Calculated properties

Crystal & Space group & Case & Theory & Remark & Result \\
\hline
fcc Al Σ5(210)[001] STGB (Bi on a host site at the boundary) & - & GB area per Bi atom 0.18 nm², pulled perpendicular to the GB at 0 K with Poisson contraction suppressed, GBs spaced 15 Å apart in a 32-site bicrystal of minimum transverse size 4.0 Å, strain referred to the length L$_{0}$ of the pure bicrystal & DFT-r2SCAN & - & distance between the Al-Al neighbours that the load stretches most (at 0% strain) 2.78 Å; largest inscribed sphere radius at 0% strain, with atoms treated as points 2.5 Å; largest inscribed sphere radius at 15% strain, with atoms treated as points 2.8 Å; largest lateral slip between neighbouring atoms (at 15% strain) 3.6 Å \\
Al2 Au1 & Fm$\bar{3}$m, No. 225 & CaF2-type, under uniaxial tensile stress along [100] & DFT-r2SCAN & past the first instability in r2SCAN & bond length d of the most stretched Al–Al pair at a tensile strain of 32.5% 3.979 Å; bond length d of the most stretched Al–Al pair at a tensile strain of 35% 4.054 Å; bond length d of the most stretched Al–Al pair at a tensile strain of 37.5% 4.129 Å; bond length d of the most stretched Al–Al pair at a tensile strain of 40% 4.204 Å \\